Simulation summary

| Formula | Symmetry | Case | Method | Remark | Result |
|---|---|---|---|---|---|
| Co<sub>4</sub>Fe<sub>3</sub>Ge | #123 | P = 2 GPa | PBEsol+DMFT | - | largest paramagnetic-state d-shell local moment at long times 2.531 Bohr magnetons; largest instantaneous d-electron local moment 2.753 Bohr magnetons |
| Nb3Ru | Fm-3m | at 15 GPa | PBEsol+DMFT | - | largest paramagnetic-state d-shell local moment at long times 0.082 Bohr magnetons; largest instantaneous d-electron local moment 1.717 Bohr magnetons; m*/m<sub>band</sub> 1.104 |
| Ti8Mo2NiPt | I4/mmm | -1.5% biaxial strain in the (100) plane | PBEsol+DMFT | - | largest paramagnetic-state d-shell local moment at long times 0.178 Bohr magnetons; largest instantaneous d-electron local moment 1.752 Bohr magnetons; m*/m<sub>band</sub> 1.180 |
| Be<sub>3</sub>Fe | #123 | +1.6% strain applied along the [110] axis | PBEsol+DMFT | not the ground state | largest paramagnetic-state d-shell local moment at long times 0.811 Bohr magnetons; largest instantaneous d-electron local moment 1.685 Bohr magnetons; m*/m<sub>band</sub> 2.430 |
| NbV5 | Cmmm | - | PBEsol+DMFT | - | largest paramagnetic-state d-shell local moment at long times 0.352 Bohr magnetons; largest instantaneous d-electron local moment 1.917 Bohr magnetons; m*/m<sub>band</sub> 1.312 |
| CoPt<sub>4</sub>Zn | #123 | - | PBEsol+DMFT | - | largest paramagnetic-state d-shell local moment at long times 1.470 Bohr magnetons; largest instantaneous d-electron local moment 1.827 Bohr magnetons; m*/m<sub>band</sub> 2.620 |
| CuFe<sub>2</sub>V | #119 | - | PBEsol+DMFT | - | largest paramagnetic-state d-shell local moment at long times 1.593 Bohr magnetons; largest instantaneous d-electron local moment 2.248 Bohr magnetons; m*/m<sub>band</sub> 3.067 |
| NbAl | P63/mmc | - | PBEsol+DMFT | - | largest paramagnetic-state d-shell local moment at long times 0.093 Bohr magnetons; largest instantaneous d-electron local moment 1.741 Bohr magnetons; m*/m<sub>band</sub> 1.102 |
| MoN<sub>2</sub>Si | #156 | - | PBEsol+DMFT | - | largest paramagnetic-state d-shell local moment at long times 0.055 Bohr magnetons; largest instantaneous d-electron local moment 1.764 Bohr magnetons; m*/m<sub>band</sub> 1.142 |
| CoIr<sub>2</sub>Ni | #12 | - | PBEsol+DMFT | - | largest paramagnetic-state d-shell local moment at long times 0.834 Bohr magnetons; largest instantaneous d-electron local moment 1.645 Bohr magnetons; m*/m<sub>band</sub> 1.759 |
| Mn8SeTe7 | P3m1 | on the lattice of Zn8SeTe7 | PBEsol+DMFT | - | largest paramagnetic-state d-shell local moment at long times 4.779 Bohr magnetons; largest instantaneous d-electron local moment 4.802 Bohr magnetons |
| CrRbS<sub>2</sub> | #160 | - | PBEsol+DMFT | - | largest paramagnetic-state d-shell local moment at long times 3.152 Bohr magnetons; largest instantaneous d-electron local moment 3.351 Bohr magnetons |